BaPbRu2O6 [I-42m]; DFT (LDA); DOS near EF (about ±0.2 eV) 0.720 states/eV per atom; electron spin polarization in an energy window around EF -3.28 %; maximum atom-resolved spin moment 0.719 μ_B
CoMgO2 [#123]; DFT (LDA); DOS near EF (about ±0.2 eV) 0.756 states/eV per atom; mean Fermi velocity ⟨vF⟩ 2.571 10⁵ m/s; electron spin polarization in an energy window around EF -74.97 %; maximum atom-resolved spin moment 1.322 μ_B
ReTaS2Se2 [#156]; PBE+D3(BJ); DOS near EF (about ±0.2 eV) 0.726 states/eV per atom; electron spin polarization in an energy window around EF 9.00 %; maximum atom-resolved spin moment 0.205 μ_B
PdTiSi2 [#11], P = 9 GPa; DFT-PBE; DOS near EF (about ±0.2 eV) 0.321 states/eV per atom
NiW [#123], (001) biaxial strain, ε = -1.2%; DFT-r2SCAN (remark: doubtful: the average over energy may be far from the value at the Fermi level itself, and can even change the other way); DOS near EF (about ±0.2 eV) 0.960 states/eV per atom
VGaAs2I2 [#8]; PBE+D3(BJ); DOS near EF (about ±0.2 eV) 0.418 states/eV per atom; electron spin polarization in an energy window around EF 28.68 %; maximum atom-resolved spin moment 0.736 μ_B
B2NAs [#160], constrained to the B2NP lattice; DFT-PBEsol; DOS near EF (about ±0.2 eV) 0.083 states/eV per atom
VInS2Se2 [#8], uniaxial strain ∥ [001]: +2.25%, transverse dimensions constant; PBE+D3(BJ); DOS near EF (about ±0.2 eV) 0.269 states/eV per atom; electron spin polarization in an energy window around EF 79.85 %; maximum atom-resolved spin moment 1.730 μ_B; strain energy 2.529 meV/atom; uniaxial stress (+ tensile, − compressive) 1.740 GPa
CoMo2S4 [#12], ε_biax = +1.5% in the (001) plane, all other strains zero; DFT-PBEsol; DOS near EF (about ±0.2 eV) 0.539 states/eV per atom; strain energy 6.070 meV/atom; ⟨σ∥⟩ (tension positive) 4.525 GPa
Al3NSb2 [#156], constrained to the Al3NAs2 lattice; DFT-r2SCAN; DOS near EF (about ±0.2 eV) 0.278 states/eV per atom
VNBr, nanosheet, constrained to the NbNBr lattice; DFT-PBE; DOS near EF (about ±0.2 eV) 1.186 states/eV per atom; electron spin polarization in an energy window around EF 100 %; maximum atom-resolved spin moment 1.182 μ_B
ScSbSeTe2 [#160]; LDA (VWN) (remark: doubtful); DOS near EF (about ±0.2 eV) 0.023 states/eV per atom